The reaction O-H* + Ru(dmbd)(CO)3 → O-Ru(CO)3(dmbd·H)* (Ru(dmbd)(CO)3 = tricarbonyl(2,3-dimethylbutadiene)ruthenium) on methylated amorphous SiO2 (a model of SiOCH), with 2.8 Si-CH3 and 1.4 OH per nm² (1.45 nm² cell, gas at 10 Pa) was studied in transition-state theory on ωB97M-V//r2SCAN+rVV10 (remark: r2SCAN+rVV10 missed its lab check on sticking probabilities; a lower path may exist; one patch of a glass that a learned potential made; the slab may have a lower form), where its Arrhenius E_a of the reaction from the adsorbed state at 250 °C equals 1.14 eV, its log10 of the rate constant from the adsorbed state in s⁻¹ at 250 °C equals 1.1, its log10 of the back-reaction rate constant in s⁻¹ at 250 °C equals 1.6 and its log10 of the forward rate per site in s⁻¹ at 250 °C, ignoring the reverse reaction equals -7.5.
Within transition-state theory on rev-vdW-DF2//r2SCAN+rVV10, the reaction Ru(EtCp)(dmpd) → C14H19Ru* + H* (by C-H scission; Ru(EtCp)(dmpd) = (2,4-dimethylpentadienyl)(ethylcyclopentadienyl)ruthenium) at a full inhibitor layer of butanal (bound by butanal → C4H7O* + ½ H2; 3.8 per nm²), less one molecule per cell, on clean ruthenium (0001) surface (1.57 nm² supercell, gas pressure 10 Pa) (remark: not checked against measurements; with estimated vibrations) is found to have an Arrhenius E_a of the reaction from the adsorbed state at 250 °C of 0.41 eV, a log10 of the rate constant from the adsorbed state in s⁻¹ at 250 °C of 10.1, a log10 of the back-reaction rate constant in s⁻¹ at 250 °C of 6.1 and a log10 of the reaction probability at 250 °C of -4.1.
The reaction MoO2Br* + H2 → MoHO2* + HBr on β-Si3N4(0001) with 6.0 OH and 6.0 NH per nm², carrying the product of O-H* + MoO2Br2 → O-MoO2Br* + HBr (1.50 nm² supercell, gas pressure 10 Pa) was studied in transition-state theory on ωB97M-V//r2SCAN+rVV10 (remark: not checked against measurements; the reference surface relaxed to a lower form; the slab has a lower form), where its Arrhenius E_a of the reaction from the adsorbed state at 250 °C equals 1.44 eV, its log10 of the rate constant from the adsorbed state in s⁻¹ at 250 °C equals -3.7, its log10 of the back-reaction rate constant in s⁻¹ at 250 °C equals 7.3, its −k_B d ln k_des/d(1/T) of the gaseous product at 250 °C equals 0.25 eV, its common logarithm of k_des in s⁻¹ for the volatile product at 250 °C equals 12.2 and its log10 of the reaction probability at 250 °C equals -16.8.
Within transition-state theory on rev-vdW-DF2//r2SCAN+rVV10, the reaction BuNH2 → C4H10N* + H* (by C-H scission; BuNH2 = butylamine) on clean tungsten (110) surface (1.13 nm² supercell, gas pressure 10 Pa) (remark: this method missed its lab check on sticking probabilities) is found to have an Arrhenius E_a of the reaction from the adsorbed state at 250 °C of 0.43 eV, a log10 of the rate constant from the adsorbed state in s⁻¹ at 250 °C of 8.2, a log10 of the back-reaction rate constant in s⁻¹ at 250 °C of 2.9 and a log10 of the reaction probability at 250 °C of 0.0.